Calculated properties

crystal	symmetry	functional	remark	result
K₄CdAs₂	#166	DFT (PBEsol)	-	hole conductivity effective mass (directional harmonic mean) 1.876 m_0; G_VRH 7.82 GPa; Hill Young's modulus EH 20.16 GPa; elastic constant C11 28.68 GPa; elastic constant C12 9.34 GPa
ordered Ta₀.₂₅Nb₀.₇₅N	#8	DFT (r2SCAN)	doubtful	hole conductivity effective mass (directional harmonic mean) 0.190 m_0
HgGa₂SeTe₃	#1	vdW-DF-cx	-	hole conductivity effective mass (directional harmonic mean) 0.164 m_0
CdSnSSe	#187	DFT (r2SCAN)	doubtful: the gap is so narrow that the bands may be inverted	hole conductivity effective mass (directional harmonic mean) 0.290 m_0